crystal, symmetry, method, atomic volume [Å^3/atom]
Ag2Al2SSe3, C2, LDA, 22.4